{"compound": "4H-SiC", "space_group": "P63mc", "system": "Zr on Si's site, 4H polytype, quasi-cubic (k) Si site, neutral", "method": "PBEsol", "remark": "from a small supercell, whose images affect the defect strongly", "on-site IFC of Zr (softest axis) [eV/Å²]": 21.5, "intermediate principal on-site spring constant k_mid of zirconium [eV/Å²]": 26.1, "on-site force constant of Zr along the stiffest direction [eV/Å²]": 26.1}